crystal & space group & system & theory & remark & isotropic part of the zinc-67 hyperfine coupling [MHz] & Zn-67 anisotropic HFCC A_dip (A∥ = A_iso + 2A_dip) [MHz] \\
\hline
zincite (OZn) & - & defect pair of a Zn monovacancy and Sn substituting for Zn, charge +1, spin 1/2, about C1 symmetry, nucleus: Zn with 4 O at 1.93 to 2.00 Å, 2.0 Å from the atom with the most spin & HSE06 hybrid DFT & the isotropic part lacks core polarization & -18.9 & -1.75 \\
GaInO4Zn & P2/m & defect pair of F in an interstitial position and Mg substituting for Zn, Ga and Zn ordered in rows, charge 0, spin 1/2, about C1 symmetry, nucleus: Zn with 5 O at 1.96 to 2.08 Å, 2.08 Å from the atom with the most spin & DD-PBE0 on HSE06 geometries & a lower, rearranged state exists; the isotropic part lacks core polarization & -24.5 & 1.32 \\